Simulation summary

GGA-PBEsol predicts that GaFe3O6 (space group R3, no. 146) has a volume per atom of 9.7 Å3/atom.
PET-OMAD-S (machine-learned potential) predicts that Hf2VCN2 (space group Imm2, no. 44) (-3% biaxial strain parallel to (010)) (remark: not the ground state) has a volume per atom of 10.2 Å3/atom.